First-principles data

* amorphous GaZnO_x (Ga/Zn = 1/2), Zn atom (bonded to 4 O; 3.78 Å from the defect) at an O vacancy (charge 0; the missing O was bonded to 2 Ga and 2 Zn; nearest metals Ga at 1.5 Å, Zn at 1.5 Å, Ga at 1.9 Å, Zn at 2.9 Å and Ga at 3.5 Å): r²SCAN (remark: such values missed their lab check; a learned potential made the glass) C_Q (e²qQ/h) of ⁶⁷Zn 32.2 MHz, quadrupolar asymmetry parameter ηQ 0.24
* amorphous GaZnO_x (Ga/Zn = 2/1), Zn atom (bonded to 4 O; 3.94 Å from the defect) at an O vacancy (charge +2; the missing O was bonded to 2 Ga and 1 Zn; nearest metals Zn at 1.9 Å, Ga at 2.5 Å, Ga at 2.8 Å, Ga at 2.8 Å and Ga at 3.2 Å): r²SCAN (remark: such values missed their lab check; a learned potential made the glass) C_Q (e²qQ/h) of ⁶⁷Zn 50.6 MHz, quadrupolar asymmetry parameter ηQ 0.63
* amorphous GaZnO_x (Ga/Zn = 1/5), Zn atom (bonded to 4 O; 3.51 Å from the defect) at an O vacancy holding two H (charge 0; as two H on metals; the missing O was bonded to 4 Zn; nearest metals Zn at 1.6 Å, Zn at 2.1 Å, Zn at 2.1 Å, Zn at 2.7 Å and Zn at 3.5 Å): r²SCAN (remark: such values missed their lab check; a learned potential made the glass; includes a lasting rearrangement of the glass) C_Q (e²qQ/h) of ⁶⁷Zn 18.3 MHz, quadrupolar asymmetry parameter ηQ 0.83
* amorphous In-Zn oxide (In:Zn = 1:5), Zn atom (bonded to 4 O; 2.93 Å from the defect) at interstitial H (charge +1; as a hydroxyl; nearest metals Zn at 2.2 Å, Zn at 2.4 Å, Zn at 2.6 Å, Zn at 2.7 Å and In at 2.8 Å): r²SCAN (remark: such values missed their lab check; a learned potential made the glass) C_Q (e²qQ/h) of ⁶⁷Zn 20.5 MHz, quadrupolar asymmetry parameter ηQ 0.51
* non-crystalline In–Ga–Zn oxide with [In]:[Ga]:[Zn] = 2:1:3, Zn atom (bonded to 4 O and 1 H; to 5 O without the defect; 1.78 Å from the defect) at an O vacancy with one H 2.6 Å away (charge -1; as H on metal; the missing O was bonded to 3 In and 1 Zn; the metals nearest to the vacant site are In at 1.8 Å, Zn at 2.3 Å, In at 2.3 Å, In at 2.6 Å and Zn at 2.8 Å): r²SCAN (remark: such values missed their lab check; a learned potential made the glass; it may ionize in a larger cell; metals trap two of the electrons, and in HSE06 such forms are almost never as stable as charge +1) C_Q (e²qQ/h) of ⁶⁷Zn 17.8 MHz, quadrupolar asymmetry parameter ηQ 0.82
* amorphous InZnO_x (In/Zn = 1/2), Zn atom (bonded to 4 O at 1.93 to 2.04 Å), defect-free, quenched sample 7: r²SCAN (remark: such values missed their lab check; a learned potential made the glass) C_Q (e²qQ/h) of ⁶⁷Zn -17.2 MHz, quadrupolar asymmetry parameter ηQ 0.62
* amorphous InZnO_x (In/Zn = 1/3), Zn atom (bonded to 4 O; 2.37 Å from the defect) (the higher in coupling of 2 such) at interstitial H (charge -1; as H on metal; nearest metals Zn at 1.6 Å, Zn at 2.4 Å, Zn at 2.4 Å, Zn at 2.7 Å and Zn at 3.2 Å): r²SCAN (remark: such values missed their lab check; a learned potential made the glass; usually not the lowest form at this charge; includes a lasting rearrangement of the glass; the sign means little, as η is near 1) C_Q (e²qQ/h) of ⁶⁷Zn 23.5 MHz, quadrupolar asymmetry parameter ηQ 0.95
* non-crystalline In–Ga–Zn oxide with [In]:[Ga]:[Zn] = 1:3:6, Zn atom (bonded to 4 O; 3.68 Å from the defect) at an O vacancy with one H 3.6 Å away (charge -1; as H on metal; the missing O was bonded to 4 Zn; the metals nearest to the vacant site are Zn at 1.6 Å, In at 1.6 Å, Zn at 1.9 Å, Zn at 3.3 Å and Zn at 3.5 Å): HSE06 on r²SCAN geometries (remark: such values missed their lab check; a learned potential made the glass; metals trap two of the electrons, and in HSE06 such forms are almost never as stable as charge +1) C_Q (e²qQ/h) of ⁶⁷Zn 12.5 MHz
* amorphous Ga-Zn oxide (Ga:Zn = 1:1), Zn atom (bonded to 4 O; 3.71 Å from the defect) at an O vacancy with one H 2.2 Å away (charge -1; as H on metal; the missing O was bonded to 1 Ga and 3 Zn; the metals nearest to the vacant site are Zn at 1.5 Å, Zn at 1.9 Å, Zn at 2.1 Å, Ga at 2.3 Å and Ga at 3.4 Å): HSE06 on r²SCAN geometries (remark: such values missed their lab check; a learned potential made the glass; the structure isn't a minimum in HSE06; metals trap two of the electrons; the sign means little, as η is near 1) C_Q (e²qQ/h) of ⁶⁷Zn -13.7 MHz
* non-crystalline In–Ga–Zn oxide with [In]:[Ga]:[Zn] = 1:1:2, Zn atom (bonded to 4 O; 3.57 Å from the defect) at an O vacancy holding one H (charge -1; as H on metal; the missing O was bonded to 1 In, 1 Ga and 2 Zn; nearest metals In at 1.6 Å, Ga at 1.6 Å, Zn at 2.5 Å, Ga at 2.9 Å and Zn at 2.9 Å): r²SCAN (remark: such values missed their lab check; a learned potential made the glass; metals trap two of the electrons, and in HSE06 such forms are almost never as stable as charge +1) C_Q (e²qQ/h) of ⁶⁷Zn -17.9 MHz, quadrupolar asymmetry parameter ηQ 0.89